At the r²SCAN+rVV10//rev-vdW-DF2 level, the reaction Si2H6* → 2 SiH3* on Ru(10-15) precovered with 2.4 Me-amd per nm² (1.69 nm² cell, Me-amd: N,N'-dimethylacetamidinate) (remark: the same calculation in rev-vdW-DF2 missed its lab check on clean surfaces' barriers; the barrier may be far too high, as the path may not begin at the reactant's lowest pose; any barrier to entering the layer is left out; only an estimate, as no saddle converged) shows an energy of the transition state relative to the gas-phase reactant of -4.09 eV. According to RPBE//rev-vdW-DF2, the reaction Rh(EtCp)(cod)* → Rh(EtCp)* + cod* on Rh(111) precovered with 1.3 (EtCp) per nm² (1.57 nm² cell, cod: 1,5-cyclooctadiene) (remark: any barrier to entering the layer is left out; DFT didn't follow the whole path) has an energy of the transition state relative to the gas-phase reactant of 2.57 eV. According to r²SCAN+rVV10//rev-vdW-DF2, MoCl$_5$* dissociation to MoCl$_4$* + Cl* on CO/Mo(110) with 5.3 CO species/nm² (simulation cell of 1.12 nm² in the surface plane) (remark: the same calculation in rev-vdW-DF2 missed its lab check on clean surfaces' barriers; any barrier to entering the layer is left out) has an energy of the transition state relative to the gas-phase reactant of -5.75 eV.